- Li12MgFe3(HPO4)4(PO4)4 (P-1): r2SCAN+U bulk elastic modulus 78 GPa
- CaAl3 (P63/mmc): r²SCAN bulk elastic modulus 63 GPa
- SrCd2Cl6 (Pbcn): r2SCAN+rVV10 bulk elastic modulus 39 GPa
- CaGeN (R-3m): r²SCAN bulk elastic modulus 76 GPa
- LiCu3Si (Cmcm): r²SCAN bulk elastic modulus 125 GPa
- Ho8Cr7SbO32 (I222): r2SCAN+U bulk elastic modulus 144 GPa
- HgCd3Te4 (P-43m): r2SCAN+rVV10 bulk elastic modulus 43 GPa
- Ag2CdGeSe4 (Pc): r2SCAN+rVV10 bulk elastic modulus 51 GPa
- NdScSb (I4/mmm): r2SCAN+rVV10 bulk elastic modulus 72 GPa
- SrCu4Ga2 (I4/mcm): r²SCAN bulk elastic modulus 93 GPa
- Cu2MgO3 (Pmmn): r2SCAN+rVV10 bulk elastic modulus 117 GPa
- Y10Tl3Sb3 (P-62m): r2SCAN+rVV10 bulk elastic modulus 67 GPa
- Na3GdI6 (C2): r²SCAN bulk elastic modulus 10 GPa
- Y4Pt3 (I-43d): r²SCAN bulk elastic modulus 88 GPa
- TaNbS4 (Pmmn): r2SCAN+D4 bulk elastic modulus 48 GPa
- Sc2Mg2Ni (I4/mmm): r2SCAN+rVV10 bulk elastic modulus 61 GPa